Q: What does harmonic transition-state theory on rev-vdW-DF2 give for the reaction Al(C2H5)3Cl* + TiCpCl2* → Ti(C2H5)CpCl2* + Al(C2H5)2Cl* on Al-terminated γ-TiAl(110) (remark: this method missed its lab check on barriers; a lower path, on which other bonds change too, may exist; only an estimate, as no saddle converged; further bonds break past the saddle)?
A: The 200 °C forward rate constant per site at unit coverages, log10(k/s⁻¹) is -2.8, the 300 °C forward rate constant per site at unit coverages, log10(k/s⁻¹) is -0.2, the 400 °C forward rate constant per site at unit coverages, log10(k/s⁻¹) is 1.7 and the log10 of the reverse rate constant in s⁻¹ at 300 °C, per site at unit coverages is 1.6.

Task: estimate the harmonic transition-state theory on r2SCAN+rVV10//rev-vdW-DF2 result for the Ir(C₂H₅)F₅* fragmentation step giving IrF₅* + C₂H₅* on an Ir(111) slab (remark: the same calculation in rev-vdW-DF2 missed its lab check on barriers; only an estimate, as no saddle converged).
Answer: log₁₀ of the forward rate constant k_f (s⁻¹) at 200 °C -1.9, log₁₀ of the forward rate constant k_f (s⁻¹) at 300 °C 0.7, log₁₀ of the forward rate constant k_f (s⁻¹) at 400 °C 2.5 and log10 of the reverse rate constant in s⁻¹ at 300 °C, per site at unit coverages -2.8

Q: What does harmonic transition-state theory on RPBE//rev-vdW-DF2 give for the elementary step cyclo[CCH(O)CH₂CH₂CCHCH₂CH₂]* + O* -> cyclo[CCH(O)CH₂CH₂CCHCH₂CH]* + OH* on the Ru(0001) surface?
A: The 200 °C forward rate constant per site at unit coverages, log10(k/s⁻¹) is -0.6, the 300 °C forward rate constant per site at unit coverages, log10(k/s⁻¹) is 1.8, the 400 °C forward rate constant per site at unit coverages, log10(k/s⁻¹) is 3.5 and the log10 of the reverse rate constant in s⁻¹ at 300 °C, per site at unit coverages is 4.8.

Task: estimate the harmonic transition-state theory on RPBE//rev-vdW-DF2 result for the transfer of one fluorine atom from adsorbed CH₃F to the Mo/N-terminated β-Mo₂N(001) surface to leave adsorbed CH₃.
Answer: log₁₀ of the forward rate constant k_f (s⁻¹) at 200 °C 3.3, log₁₀ of the forward rate constant k_f (s⁻¹) at 300 °C 4.7, log₁₀ of the forward rate constant k_f (s⁻¹) at 400 °C 5.7, log10 of the reverse rate constant in s⁻¹ at 300 °C, per site at unit coverages -10.4 and log₁₀ of the surface reaction probability per collision from the gas phase at 300 °C -11.0

Q: What does harmonic transition-state theory on optB88-vdW//rev-vdW-DF2 give for the reaction Cu(cyclo[CH2CH2CHCHCH2CHCHCH])(hfac)* → Cu(hfac)* + cyclo[CH2CH2CHCHCH2CHCHCH]* on Al-terminated θ-CuAl2(001) (hfac: hexafluoroacetylacetonate) (remark: the same calculation in rev-vdW-DF2 missed its lab check on barriers; a pose with a barely broken bond is lower; the saddle has no imaginary mode on a rigid slab; further bonds break past the saddle)?
A: The log₁₀ of the forward rate constant k_f (s⁻¹) at 200 °C is 1.3, the log₁₀ of the forward rate constant k_f (s⁻¹) at 300 °C is 3.4 and the log₁₀ of the forward rate constant k_f (s⁻¹) at 400 °C is 4.9.

Task: estimate the harmonic transition-state theory on r2SCAN+rVV10//rev-vdW-DF2 result for the surface reaction CHC(ads) + O(ads) → C2(ads) + OH(ads) on Mo(110) (remark: the same calculation in rev-vdW-DF2 missed its lab check on barriers).
Answer: 200 °C forward rate constant per site at unit coverages, log10(k/s⁻¹) -4.4, 300 °C forward rate constant per site at unit coverages, log10(k/s⁻¹) -1.3, 400 °C forward rate constant per site at unit coverages, log10(k/s⁻¹) 0.8 and log10 of the reverse rate constant in s⁻¹ at 300 °C, per site at unit coverages 7.0

Q: What does harmonic transition-state theory on optB88-vdW//rev-vdW-DF2 give for CH₃NH(ads) → CH₃N(ads) + H(ads) on the Cu(111) surface (remark: the same calculation in rev-vdW-DF2 missed its lab check on barriers)?
A: The log₁₀ of the forward rate constant k_f (s⁻¹) at 200 °C is 0.7, the log₁₀ of the forward rate constant k_f (s⁻¹) at 300 °C is 2.9, the log₁₀ of the forward rate constant k_f (s⁻¹) at 400 °C is 4.5 and the log10 of the reverse rate constant in s⁻¹ at 300 °C, per site at unit coverages is 5.0.

Task: estimate the harmonic transition-state theory on r2SCAN+rVV10//rev-vdW-DF2 result for the reaction Ta(N(CH3)2)3(NH3)* → Ta(N(CH3)2)3* + NH3* on N-terminated ε-TaN(10-11) (remark: the same calculation in rev-vdW-DF2 missed its lab check on barriers).
Answer: log₁₀ of the forward rate constant k_f (s⁻¹) at 200 °C 7.2, log₁₀ of the forward rate constant k_f (s⁻¹) at 300 °C 8.4, log₁₀ of the forward rate constant k_f (s⁻¹) at 400 °C 9.3 and log10 of the reverse rate constant in s⁻¹ at 300 °C, per site at unit coverages -2.8

Q: What does harmonic transition-state theory on RPBE//rev-vdW-DF2 give for the reaction CCN* → C2* + N* on Al-terminated Al3Ta(110)?
A: The log₁₀ of the forward rate constant k_f (s⁻¹) at 200 °C is -3.1, the log₁₀ of the forward rate constant k_f (s⁻¹) at 300 °C is -0.3, the log₁₀ of the forward rate constant k_f (s⁻¹) at 400 °C is 1.6 and the log10 of the reverse rate constant in s⁻¹ at 300 °C, per site at unit coverages is 4.3.

Task: estimate the harmonic transition-state theory on RPBE//rev-vdW-DF2 result for the conversion of surface-bound Al(CH₃)₂ and WOF₄ into surface-bound Al(CH₃)₂F and WOF₃ on W(110) (remark: only an estimate, as no saddle converged).
Answer: 200 °C forward rate constant per site at unit coverages, log10(k/s⁻¹) 10.1, 300 °C forward rate constant per site at unit coverages, log10(k/s⁻¹) 10.6 and 400 °C forward rate constant per site at unit coverages, log10(k/s⁻¹) 10.9

Task: estimate the harmonic transition-state theory on optB88-vdW//rev-vdW-DF2 result for the reaction cyclo[C(CH2CH3)(SiCl)CHCHCHCH]* → (EtCp)* + SiCl* on Ni/Si-terminated NiSi(010) (axes b < a < c) (remark: the same calculation in rev-vdW-DF2 missed its lab check on barriers).
Answer: log₁₀ of the forward rate constant k_f (s⁻¹) at 200 °C 5.6, log₁₀ of the forward rate constant k_f (s⁻¹) at 300 °C 6.9, log₁₀ of the forward rate constant k_f (s⁻¹) at 400 °C 7.8 and log10 of the reverse rate constant in s⁻¹ at 300 °C, per site at unit coverages 2.6

Q: What does harmonic transition-state theory on rev-vdW-DF2 give for the reaction Co(Me-amd)* → Co* + Me-amd* on Co/Si-terminated CoSi(100) (Me-amd: N,N'-dimethylacetamidinate) (remark: this method missed its lab check on barriers)?
A: The log₁₀ of the forward rate constant k_f (s⁻¹) at 200 °C is 6.3, the log₁₀ of the forward rate constant k_f (s⁻¹) at 300 °C is 7.5, the log₁₀ of the forward rate constant k_f (s⁻¹) at 400 °C is 8.3 and the log10 of the reverse rate constant in s⁻¹ at 300 °C, per site at unit coverages is 10.0.

Task: estimate the harmonic transition-state theory on rev-vdW-DF2 result for CH₂OH* → CH₂* + OH* on Si-terminated NiSi₂(111) (remark: this method missed its lab check on barriers).
Answer: log₁₀ of the forward rate constant k_f (s⁻¹) at 200 °C 4.4, log₁₀ of the forward rate constant k_f (s⁻¹) at 300 °C 5.8, log₁₀ of the forward rate constant k_f (s⁻¹) at 400 °C 6.8 and log10 of the reverse rate constant in s⁻¹ at 300 °C, per site at unit coverages -2.7

Q: What does harmonic transition-state theory on r2SCAN+rVV10//rev-vdW-DF2 give for the Rh(CH₂CHCH₂)(CO)* fragmentation step giving Rh(CH₂CHCH₂)* + CO* on an Rh(211) slab (remark: the same calculation in rev-vdW-DF2 missed its lab check on barriers; the saddle is mainly another motion than the bond's breaking; the slab's lower magnetic state isn't used)?
A: The log₁₀ of the forward rate constant k_f (s⁻¹) at 200 °C is 8.5, the log₁₀ of the forward rate constant k_f (s⁻¹) at 300 °C is 9.2, the log₁₀ of the forward rate constant k_f (s⁻¹) at 400 °C is 9.7 and the log10 of the reverse rate constant in s⁻¹ at 300 °C, per site at unit coverages is 8.7.

Task: estimate the harmonic transition-state theory on RPBE//rev-vdW-DF2 result for the reaction cyclo[C(CCH)CCHCHCH]* → cyclo[C(CC)CCHCHCH]* + H* on Al/Co-terminated CoAl(110).
Answer: log₁₀ of the forward rate constant k_f (s⁻¹) at 200 °C 2.7, log₁₀ of the forward rate constant k_f (s⁻¹) at 300 °C 4.6, log₁₀ of the forward rate constant k_f (s⁻¹) at 400 °C 6.0 and log10 of the reverse rate constant in s⁻¹ at 300 °C, per site at unit coverages 5.3

Task: estimate the harmonic transition-state theory on r2SCAN+rVV10//rev-vdW-DF2 result for the reaction WOF4* + SiH3* → WOF3* + SiH3F* on Si-terminated tetragonal WSi2(112) (remark: the same calculation in rev-vdW-DF2 missed its lab check on barriers; the path may rise further; only an estimate, as no saddle converged).
Answer: 200 °C forward rate constant per site at unit coverages, log10(k/s⁻¹) 10.4, 300 °C forward rate constant per site at unit coverages, log10(k/s⁻¹) 10.5, 400 °C forward rate constant per site at unit coverages, log10(k/s⁻¹) 10.5 and log10 of the reverse rate constant in s⁻¹ at 300 °C, per site at unit coverages -1.2

Task: estimate the harmonic transition-state theory on rev-vdW-DF2 result for CCHCHCHC(a) → CHCHCHC(a) + C(a), Al₃Sc(111), Al/Sc termination (remark: this method missed its lab check on barriers).
Answer: log₁₀ of the forward rate constant k_f (s⁻¹) at 200 °C -0.2, log₁₀ of the forward rate constant k_f (s⁻¹) at 300 °C 2.1 and log₁₀ of the forward rate constant k_f (s⁻¹) at 400 °C 3.7

Q: What does harmonic transition-state theory on r2SCAN+rVV10//rev-vdW-DF2 give for the reaction Co(iPr-dad)* → Co* + iPr-dad* on Si-terminated CoSi2(111) (iPr-dad: 1,4-diisopropyl-1,4-diazabutadiene) (remark: the same calculation in rev-vdW-DF2 missed its lab check on barriers; the saddle has no imaginary mode on a rigid slab; the surface itself rearranges; a much lower path may exist; DFT didn't follow the whole path)?
A: The log₁₀ of the forward rate constant k_f (s⁻¹) at 200 °C is -4.9, the log₁₀ of the forward rate constant k_f (s⁻¹) at 300 °C is -1.8, the log₁₀ of the forward rate constant k_f (s⁻¹) at 400 °C is 0.4 and the log10 of the reverse rate constant in s⁻¹ at 300 °C, per site at unit coverages is -4.0.

Q: What does harmonic transition-state theory on optB88-vdW//rev-vdW-DF2 give for the surface dissociation step CH₃CH₂CH₂CH₂* + * → CH₃CH₂CH₂CH* + H* on Al/Ir-terminated IrAl(110) (remark: the same calculation in rev-vdW-DF2 missed its lab check on barriers)?
A: The log₁₀ of the forward rate constant k_f (s⁻¹) at 200 °C is 7.0, the log₁₀ of the forward rate constant k_f (s⁻¹) at 300 °C is 8.2, the log₁₀ of the forward rate constant k_f (s⁻¹) at 400 °C is 9.0 and the log10 of the reverse rate constant in s⁻¹ at 300 °C, per site at unit coverages is 7.6.

Q: What does harmonic transition-state theory on r2SCAN+rVV10//rev-vdW-DF2 give for the reaction Sc(acac)* + H* → Sc* + Hacac* on Sc/Si-terminated ScSi(010) (axes c < a < b) (Hacac: acetylacetone (enol), acac: acetylacetonate) (remark: the same calculation in rev-vdW-DF2 missed its lab check on barriers; the program warned about an electronic state; the saddle is only one stage's, and another may be higher; DFT didn't follow the whole path)?
A: The 200 °C forward rate constant per site at unit coverages, log10(k/s⁻¹) is -25.4, the 300 °C forward rate constant per site at unit coverages, log10(k/s⁻¹) is -18.7, the 400 °C forward rate constant per site at unit coverages, log10(k/s⁻¹) is -14.0 and the log10 of the reverse rate constant in s⁻¹ at 300 °C, per site at unit coverages is 10.4.

Q: What does harmonic transition-state theory on r2SCAN+rVV10//rev-vdW-DF2 give for SiH₂Cl₂* → SiH₂Cl* + Cl* on the Si-terminated Mo₅Si₃(110) surface (remark: the same calculation in rev-vdW-DF2 missed its lab check on barriers; it probably has a faster way to split)?
A: The log₁₀ of the forward rate constant k_f (s⁻¹) at 200 °C is 0.2, the log₁₀ of the forward rate constant k_f (s⁻¹) at 300 °C is 2.4, the log₁₀ of the forward rate constant k_f (s⁻¹) at 400 °C is 3.9, the log10 of the reverse rate constant in s⁻¹ at 300 °C, per site at unit coverages is -4.8 and the log₁₀ of the surface reaction probability per collision from the gas phase at 300 °C is -1.3.

Task: estimate the harmonic transition-state theory on rev-vdW-DF2 result for the reaction CH₃CO* → CH₃C* + O* on Ru/Si-terminated CsCl-type RuSi(110) (remark: this method missed its lab check on barriers).
Answer: log₁₀ of the forward rate constant k_f (s⁻¹) at 200 °C 0.5, log₁₀ of the forward rate constant k_f (s⁻¹) at 300 °C 2.5, log₁₀ of the forward rate constant k_f (s⁻¹) at 400 °C 3.9 and log10 of the reverse rate constant in s⁻¹ at 300 °C, per site at unit coverages 1.3

Q: What does harmonic transition-state theory on rev-vdW-DF2 give for the reaction SiH3N(CH3)2* → SiH2N(CH3)2* + H* on Si-terminated IrSi(011) (axes b < a < c) (remark: this method missed its lab check on barriers; a pose with a barely broken bond is lower; it probably has a faster way to split; the saddle is mainly another motion than the bond's breaking)?
A: The log₁₀ of the forward rate constant k_f (s⁻¹) at 200 °C is 11.5, the log₁₀ of the forward rate constant k_f (s⁻¹) at 300 °C is 11.6 and the log₁₀ of the forward rate constant k_f (s⁻¹) at 400 °C is 11.6.

Task: estimate the harmonic transition-state theory on RPBE//rev-vdW-DF2 result for the surface reaction CH₃CH₂OH(ads) + Cl(ads) → CH₃CH₂O(ads) + HCl(ads) on Co(0001).
Answer: 200 °C forward rate constant per site at unit coverages, log10(k/s⁻¹) 1.1, 300 °C forward rate constant per site at unit coverages, log10(k/s⁻¹) 3.1, 400 °C forward rate constant per site at unit coverages, log10(k/s⁻¹) 4.6 and log10 of the reverse rate constant in s⁻¹ at 300 °C, per site at unit coverages 10.0

Q: What does harmonic transition-state theory on RPBE//rev-vdW-DF2 give for the reaction SiF4* → SiF3* + F* on Si-terminated tetragonal MoSi2(112) (remark: DFT didn't follow the whole path)?
A: The log₁₀ of the forward rate constant k_f (s⁻¹) at 200 °C is -0.5, the log₁₀ of the forward rate constant k_f (s⁻¹) at 300 °C is 1.6, the log₁₀ of the forward rate constant k_f (s⁻¹) at 400 °C is 3.1, the log10 of the reverse rate constant in s⁻¹ at 300 °C, per site at unit coverages is -6.1 and the log₁₀ of the surface reaction probability per collision from the gas phase at 300 °C is -14.2.

Q: What does harmonic transition-state theory on RPBE//rev-vdW-DF2 give for the reaction Hf(CH3NCH2)(N(CH3)2)3* → Hf(N(CH3)2)3* + CH3NCH2* on Hf/N-terminated HfN(100) (remark: the program warned about an electronic state; no saddle, as the path falls straight to the products)?
A: The log₁₀ of the forward rate constant k_f (s⁻¹) at 200 °C is 0.0, the log₁₀ of the forward rate constant k_f (s⁻¹) at 300 °C is 2.3, the log₁₀ of the forward rate constant k_f (s⁻¹) at 400 °C is 3.9 and the log10 of the reverse rate constant in s⁻¹ at 300 °C, per site at unit coverages is 1.2.

Task: estimate the harmonic transition-state theory on rev-vdW-DF2 result for the reaction Pt(CH3)* → Pt* + CH3* on Si-terminated PtSi(011) (axes b < a < c) (remark: this method missed its lab check on barriers; the barrier may be too low, as DFT didn't follow the whole path; an earlier saddle may be higher).
Answer: log₁₀ of the forward rate constant k_f (s⁻¹) at 200 °C 8.0, log₁₀ of the forward rate constant k_f (s⁻¹) at 300 °C 8.7, log₁₀ of the forward rate constant k_f (s⁻¹) at 400 °C 9.1 and log10 of the reverse rate constant in s⁻¹ at 300 °C, per site at unit coverages 4.8

Task: estimate the harmonic transition-state theory on optB88-vdW//rev-vdW-DF2 result for the reaction Ni(tmeda)* → Ni(CH3N(CH2)CH2CH2N(CH3)CH3)* + H* on Al/Ni-terminated NiAl(110) (tmeda: tetramethylethylenediamine) (remark: the same calculation in rev-vdW-DF2 missed its lab check on barriers; the barrier may be too low, as DFT didn't follow the whole path).
Answer: log₁₀ of the forward rate constant k_f (s⁻¹) at 200 °C 3.6, log₁₀ of the forward rate constant k_f (s⁻¹) at 300 °C 5.3, log₁₀ of the forward rate constant k_f (s⁻¹) at 400 °C 6.5 and log10 of the reverse rate constant in s⁻¹ at 300 °C, per site at unit coverages 8.8

Task: estimate the harmonic transition-state theory on r2SCAN+rVV10//rev-vdW-DF2 result for SiF₂I₂* → SiF₂I* + I* on the Si-terminated Mo₃Si(110) surface (remark: the same calculation in rev-vdW-DF2 missed its lab check on barriers; the barrier may be too low, as DFT didn't follow the whole path).
Answer: log₁₀ of the forward rate constant k_f (s⁻¹) at 200 °C 12.1, log₁₀ of the forward rate constant k_f (s⁻¹) at 300 °C 12.2, log₁₀ of the forward rate constant k_f (s⁻¹) at 400 °C 12.2, log10 of the reverse rate constant in s⁻¹ at 300 °C, per site at unit coverages 6.5 and log₁₀ of the surface reaction probability per collision from the gas phase at 300 °C 0.0

Q: What does harmonic transition-state theory on optB88-vdW//rev-vdW-DF2 give for the reaction Ta((CH3)3CN)(N(CH3)2)3* → Ta((CH3)3CN)(N(CH3)2)2* + N(CH3)2* on Si-terminated TaSi2(10-12) (remark: the same calculation in rev-vdW-DF2 missed its lab check on barriers)?
A: The log₁₀ of the forward rate constant k_f (s⁻¹) at 200 °C is 6.8, the log₁₀ of the forward rate constant k_f (s⁻¹) at 300 °C is 7.8, the log₁₀ of the forward rate constant k_f (s⁻¹) at 400 °C is 8.6, the log10 of the reverse rate constant in s⁻¹ at 300 °C, per site at unit coverages is -4.1 and the log₁₀ of the surface reaction probability per collision from the gas phase at 300 °C is 0.0.

Task: estimate the harmonic transition-state theory on RPBE//rev-vdW-DF2 result for the reaction Ti(CH3CH(CH3)O)4* → Ti(CH3CH(CH3)O)3(CH3C(CH3)O)* + H* on Al-terminated Al3Ti(110) precovered with 5.9 CH3 per nm² (lateral cell area: 1.87 nm²) (remark: an adsorbed state may be short-lived; the barrier may be too low, as DFT didn't follow the whole path; may be too fast, as any rise to the separated fragments isn't counted; the reactant is unbound in this method, so this means little).
Answer: log₁₀ of the forward rate constant k_f (s⁻¹) at 200 °C -53.4, log₁₀ of the forward rate constant k_f (s⁻¹) at 300 °C -42.8 and log₁₀ of the forward rate constant k_f (s⁻¹) at 400 °C -35.4